Simulation summary

Crystal & Symmetry & System & Method & Remark & Result \\
\hline
a-InZnO (In:Zn = 1:1) & - & O atom (bonded to 4 In; 3.50 Å from the defect) at an O vacancy (charge +2; the missing O was bonded to 4 In; nearest metals In at 1.8 Å, In at 2.3 Å, In at 2.7 Å, In at 2.7 Å and In at 3.4 Å) & HSE06 on r²SCAN geometries & such values missed their lab check; a learned potential made the glass; the structure isn't a minimum in HSE06; includes a lasting rearrangement of the glass & quadrupole coupling C_Q of ¹⁷O -2.54 MHz \\
a single Co adatom on Ag(111) & - & - & RPBE & the same calculation in r2SCAN+rVV10 missed its lab check on barriers & hopping diffusion barrier in the easiest direction 0.047 eV \\
Ru/o-ZrO2/Ru stack in short circuit ((111)-oriented Pca2_1 film, (0001)-oriented metal) & - & 4 cation planes thick, hcp Ru strained to fit the film, abrupt single-domain model, polarization counted from cubic fluorite, at the interface that the polarization points away from & r²SCAN+rVV10 & not checked against measurements & areal density of contacts from the film's O to the electrode's Ru 10.9 per nm²; shortest length of contacts from the film's O to the electrode's Ru 1.97 Å; mean length of contacts from the film's O to the electrode's Ru 2.17 Å; areal density of contacts from the film's Zr to the electrode's Ru 32.8 per nm²; shortest length of contacts from the film's Zr to the electrode's Ru 2.97 Å; mean length of contacts from the film's Zr to the electrode's Ru 3.45 Å \\
electron-impact dissociative attachment of CHFBr gas forming CHBr and F⁻ & - & - & ωB97M-V//ωB97X-D3(BJ) & not checked against measurements; a ground state's spin is unsure & thermochemical threshold energy at 0 K 1.48 eV \\
gaseous BBr3(PMe3) & - & name: tribromo(trimethylphosphine)boron & B2GP-PLYP-D3(BJ)//ωB97X-D3(BJ) & not checked against measurements & vertical ionization energy 9.14 eV; adiabatic ionization energy 8.79 eV; adiabatic electron affinity (the anion is in loosely held pieces) 0.38 eV; anion vertical detachment energy (the anion is in loosely held pieces) 3.14 eV \\
a-InGaO (In:Ga = 1:5) & - & Ga atom (neighbours O at 1.86, 1.87, 1.88 and 1.92 Å; nearest metal Ga at 3.01 Å; 2.22 Å from the defect) at an O vacancy (charge +1; the missing O was bonded to 1 In and 3 Ga; nearest metals Ga at 1.9 Å, Ga at 2.2 Å, Ga at 2.3 Å, In at 2.5 Å and Ga at 3.4 Å) & r2SCAN & not checked against measurements; a learned potential made the glass; this method's Ga and In couplings were 30 to 70% too small in two measured radicals; the isotropic part lacks core polarization; this form is never the stable one in HSE06 & isotropic ⁶⁹Ga hyperfine coupling 195 MHz; principal ⁶⁹Ga hyperfine value (smallest in size) 187 MHz; principal ⁶⁹Ga hyperfine value (middle in size) 188 MHz; principal ⁶⁹Ga hyperfine value (largest in size) 212 MHz \\
F on O's site in amorphous InGaZnO4 (cooled at 270 K/ps) & - & Fermi level at the conduction band minimum, against ½F2 and ½O2 & r2SCAN & a learned potential made the glass; not checked against measurements & standard deviation over sites of the formation energy (charge +1) 0.34 eV \\
clean (0001) facet of Ru & - & reaction BuSH → C4H9S* + H* (by C-H scission; BuSH = butanethiol), 1.01 nm² cell & r²SCAN+rVV10 & - & Bader charge of the reacting Ru atom at the transition state 0.07 e; Bader charge of the reacting C atom at the transition state -0.22 e; Bader charge of the reacting H atom at the transition state -0.01 e \\
amorphous SiO2 with 4.1 OH per nm² & - & reaction O-[C2H6ClSi]* + Ru(EtCp)2 → O-Ru(EtCp)* + [C2H6ClSi]EtCp (Ru(EtCp)2 = bis(ethylcyclopentadienyl)ruthenium) at a full inhibitor layer of dichlorodimethylsilane (bound by SiMe2Cl2 + H* → SiC2H6Cl* + HCl; 2.8 per nm²), less one molecule per cell,, 1.45 nm² cell, gas at 10 Pa & transition-state theory on optB88-vdW//r²SCAN+rVV10 & not checked against measurements; from a constrained structure, not a true saddle; one patch of a glass that a learned potential made; the slab has a lower form; with estimated vibrations & log10 of the net rate per site in s⁻¹, ignoring competing reactions (150 °C) -32.0; log10 of the net rate per site in s⁻¹, ignoring competing reactions (250 °C) -25.3; log10 of the net rate per site in s⁻¹, ignoring competing reactions (350 °C) -20.7 \\
hexagonal La2O3 & - & H–vacancy defect pair (H_i–v_La), in its lowest form at each charge & HSE06 & not checked against measurements & lowest principal value of the elastic dipole (positive if it expands the crystal) (charge -2, Fermi level at the valence band top) 4.5 eV; middle principal value of the elastic dipole (positive if it expands the crystal) (charge -2, Fermi level at the valence band top) 6.4 eV; highest principal value of the elastic dipole (positive if it expands the crystal) (charge -2, Fermi level at the valence band top) 7.8 eV \\
slab model of the monoclinic HfO2 (-111) surface (P21/c, free-standing, 3 cation layers) & - & with 4 × (O replaced by 2 F) on each face per 44 Å² cell & HSE06 on r²SCAN+rVV10 geometries & not checked against measurements; the k-mesh can miss a band edge & ionisation energy (mean of both faces) 10.98 eV; electron affinity (mean of both faces) 4.61 eV; computed band gap (counting any surface states) 6.37 eV \\
Ga DB (As_2O back-bonded) near Al2O3/GaAs(001) with Ga termination & - & 0.8 Å into the GaAs from interface 1, the upper cation-terminated (001) face of GaAs against Al2O3, total charge 0, reaction: Ga• + H2 → Ga-H + H & r²SCAN+rVV10 & one path at one site in one model; the released atom ends up bonded, not free; the H2 is bound to the site; not checked against measurements & energy of the initial state relative to the neutral dangling bond alone and H2 in the gas 0.35 eV; energy of the transition state relative to the neutral dangling bond alone and H2 in the gas 1.02 eV; energy of the final state relative to the neutral dangling bond alone and H2 in the gas 0.24 eV; reaction energy from separated reactants to separated products 1.45 eV \\
layered hexagonal (held flat) Zn0.67Mg0.33O with uncompensated vacancies on 6.25% of the O sites & - & stress-free, one quasi-random Zn32Mg16O45 cell & PBEsol & not checked against measurements & lattice constant a 3.405 Å; lattice constant c 4.380 Å \\
ScGe & Cmcm, No. 63 & axes c < a < b & PBEsol + Boltzmann transport with electron-phonon scattering & the same calculation in r2SCAN missed its lab check on Hall coefficients for a constant mean free path; so anisotropic that a polycrystal's value can lie far from the mean & ordinary weak-field Hall coefficient at 295 K (negative if electron-like) (field along a) -0.466 ×10⁻¹⁰ m³/C; ordinary weak-field Hall coefficient at 295 K (negative if electron-like) (field along b) 3.87 ×10⁻¹⁰ m³/C; ordinary weak-field Hall coefficient at 295 K (negative if electron-like) (field along c) 11.9 ×10⁻¹⁰ m³/C; ordinary weak-field Hall coefficient at 295 K (negative if electron-like) (averaged over directions) 5.08 ×10⁻¹⁰ m³/C; phonon-limited Hall mobility at 295 K (from the means over directions) 26 cm²/(V s) \\
gas-phase dissociative ionization e⁻ + AlBr3(py) → AlBr3 + pyridine⁺ + 2 e⁻ & - & py: pyridine & ωB97M-V//ωB97X-D3(BJ) & not checked against measurements & thermochemical threshold energy at 0 K 10.83 eV \\
Ruddlesden-Popper Ca3Ti2O7 & - & (001) film at -2% biaxial strain, space group Cmc21 & DD-PBE0 on r²SCAN+rVV10 geometries & not checked against measurements & computed band gap 4.26 eV \\
CCHCHCHC adsorbed on Al/Ir-terminated IrAl(110) & - & - & RPBE//rev-vdW-DF2 & the same calculation in rev-vdW-DF2 missed its lab check & formation energy (against CH4(g) and H2(g)) 7.06 eV \\
the reaction SiH* → H* + Si* on Cu(111) & - & - & rev-vdW-DF2 & - & Si-H distance in the transition state (breaking bond) 2.04 Å; magnitude of the transition state's imaginary frequency (rigid slab) 429 cm-1; net Bader charge on the adsorbate in the transition state 0.09 e; zero-point correction to the forward barrier -0.07 eV \\
gas-phase reaction ReO3(OiPr) → ReO3H + Me2CO & - & - & transition-state theory on CCSD(T)//PBE0-D3(BJ) & not checked against measurements & log10 of the high-pressure rate constant in s⁻¹ (200 °C) -10.7; log10 of the high-pressure rate constant in s⁻¹ (300 °C) -6.6; log10 of the high-pressure rate constant in s⁻¹ (400 °C) -3.7 \\
C_Ni defect 1.6 Å beneath the Ni/Si-terminated (010) surface of NiSi & - & axes b < a < c, C relaxes off the site & rev-vdW-DF2 & - & height of C above the clean surface's top atoms 0.07 Å; displacement of C from the lattice site 1.76 Å; distance from C to the nearest Si 1.82 Å; distance from C to the nearest Ni 1.98 Å; Bader charge of C -2.08 e; largest displacement of a host atom 0.58 Å \\
4H-SiC & - & C–P defect pair (C_i–P_Si), 4H polytype, charge -1, C1 but nearly Cs symmetry, local vibrational mode: the highest of 3, an asymmetric C-C-P stretch & HSE06 at r²SCAN's lattice & - & harmonic wavenumber 1430 cm-1 \\
clean Si(001)-(2×1) with a top layer of As & - & reaction Sb (adatom) + As (top layer) → Sb (top layer) + As (adatom) (an adatom's exchange into the top layer), 2.36 nm² cell & RPBE//r²SCAN+rVV10 & not checked against measurements & reaction energy 1.14 eV; reaction energy (to the product, at the best site found) 0.35 eV \\
ZrN & Fm-3m, No. 225 & chlorine atoms randomly occupying nitrogen lattice sites, 2.9 per 100 lattice sites, or 6% of the N sites, atoms at rest, averaged over directions & LDA + Kubo-Greenwood on PBEsol geometries & not checked against measurements & residual resistivity 16.7 μΩ cm; residual resistivity per defect concentration 5.8 μΩ cm per % of sites \\
bare Si(100), with buckled dimers (p(2×2)) & - & surface Si atom (bonded to 4 Si, and to Al of the adsorbate; 1.7 Å below the adsorbate-free surface's top heavy atom) beside intact adsorbed AlHMe2, coverage 0.85 per nm² & r²SCAN ΔSCF on r²SCAN+rVV10 geometries & its lab check passed, but had no case like this; at best metastable, as a reacted form is lower & core-level Si 2p3/2 binding energy (from the vacuum level of the adsorbate-free surface, calibrated to one measured line) 104.64 eV; core-level Si 2p3/2 binding-energy shift (relative to the substrate's own line) 0.40 eV; initial-state part of the Si 2p3/2 shift (relative to the substrate's own line) 0.35 eV; final-state (screening) part of the Si 2p3/2 shift (relative to the substrate's own line) 0.05 eV \\
a-InGaO (In:Ga = 3:1) & - & O atom (bonded to 3 In and 1 Ga; 3.50 Å from the defect) at interstitial H (charge +1; as a hydroxyl; nearest metals In at 2.8 Å, Ga at 2.9 Å, In at 2.9 Å, In at 3.1 Å and In at 3.1 Å) & HSE06 on r²SCAN geometries & such values missed their lab check; a learned potential made the glass; includes a lasting rearrangement of the glass & quadrupole coupling C_Q of ¹⁷O 2.52 MHz \\
Cu2O(100) with bridging OH at an areal density of 5.6/nm², standing in for copper's native oxide & - & reaction O-H* + Mo(NtBu)2(NMe2)2 → O-Mo(NtBu)2(NMe2)* + HNMe2 (Mo(NtBu)2(NMe2)2 = bis(tert-butylimido)bis(dimethylamido)molybdenum), 1.43 nm² cell, gas at 10 Pa & transition-state theory on HSE06-D3(BJ)//r²SCAN+rVV10 & r2SCAN+rVV10 missed its lab check on sticking probabilities & Arrhenius activation energy of the reaction from the adsorbed state (250 °C) 0.32 eV; log10 of the rate constant of the reaction from the adsorbed state in s⁻¹ (250 °C) 7.7; log10 of the reverse rate constant in s⁻¹ (250 °C) 5.0; log10 of the reaction probability per collision (250 °C) -0.3 \\
clean (110) facet of Mo & - & tetrakis(dimethylamido)hafnium adsorbed on a full inhibitor layer of bis(dimethylamino)dimethylsilane (bound by SiMe2(NMe2)2 → SiC6H17N2* + ½ H2; 2.0 per nm²), less one molecule per cell,, 1.54 nm² cell, gas at 10 Pa & transition-state theory on optB88-vdW//r²SCAN+rVV10 & not checked against measurements; the inhibitors move aside, over an unknown barrier; with estimated vibrations & log10 of the equilibrium fractional coverage by the intact molecule, ignoring reactions (250 °C) -5.6 \\
2H-MoTe2 & P6_3/mmc, No. 194 & Sb-on-Te substitution & DD-RSH-CAM & a further charge may be stable; this method missed its lab check & highest stable charge 0.00 e; lowest stable charge -1 e \\
Co(CH2CHCH2)(CO)2 adsorbed on Co/Si-terminated CoSi(100) & - & - & rev-vdW-DF2 & this method missed its lab check & formation energy (against Co(s), CH4(g), H2O(g) and H2(g)) 4.44 eV \\
SrHfO3 perovskite (2 Sc_Hf + 1 O vacancy per 8 f.u.) & - & lowest arrangement found, stress-free, space group Pm, pseudocubic axes a ≤ b ≤ c & PBEsol & the same calculation in r2SCAN+rVV10 missed its lab check & soft-mode frequency along a 121 cm-1; soft-mode frequency along b 131 cm-1; soft-mode frequency along c 210 cm-1; soft-mode share of the ionic permittivity along a 0.11; soft-mode share of the ionic permittivity along b 0.12; soft-mode share of the ionic permittivity along c 0.14 \\
isolated neutral Ti–Cu diatomic system & - & lowest electronic state found, relative to the separate atoms & scalar-relativistic Hartree-Fock & not checked against measurements & interaction energy (1.8 Å apart) 3.862 eV; interaction energy (2 Å apart) 1.887 eV \\
amorphous Al2O3 with 7.2 OH/nm² & - & MoCl5 adsorbed on a full inhibitor layer of 1-octanethiol (bound by OctSH + OH* → C8H17S* + H2O; 4.5 per nm²), 1.11 nm² cell & transition-state theory on optB88-vdW//r²SCAN+rVV10 & not checked against measurements; one patch of a glass that a learned potential made; the slab has a lower form; with estimated vibrations & log10 of the rate constant of molecular desorption in s⁻¹ (250 °C) 11.3; log10 of the rate constant of molecular desorption in s⁻¹ (400 °C) 12.5 \\